DFT results

formula	space group	system	functional	remark	ΔEf [eV per atom]	measured
ZrTiSe4	P2/m	-	PBE+D3(BJ)	-	-1.21	-
rutile hafnia	-	-	LDA	doubtful: it includes the strain energy of another functional's geometry	-3.91	HfO2 (monoclinic, P21/c): formation enthalpy -1140 kJ/mol (298 K)
TiNbAl6	C2/m	-	GGA-PBE	-	-0.42	-
Ge2AsP	-	sheet	MACE-MPA-0+D3(BJ) (machine-learned potential)	-	0.10	-
manganese phosphorus triselenide	C2/m	-	LDA	doubtful: it includes the strain energy of another functional's geometry	-0.19	-
beta-germanium(IV) nitride	-	-	LDA	doubtful: it includes the strain energy of another functional's geometry	-0.42	Ge3N4 (phase not stated): formation enthalpy -15.7 kcal/mol, or -0.0973 eV/atom (298 K)
lanthanum scandate	C2/m	-	SevenNet-l3i5 (machine-learned potential)	-	-3.48	-
Al2PSb	R3m	-	GGA-PBE	-	-0.31	-
HfZr4O10	I4/m	-	GGA-PBEsol	-	-3.52	-
YSc2AlN4	P2/m	-	MACE-MPA-0 (machine-learned potential)	-	-1.55	-
TaNbSe8	P422	-	r²SCAN	-	-0.58	-
Ru3Ga	P6_3/mmc	-	RPBE	doubtful: it includes the strain energy of another functional's geometry	0.07	-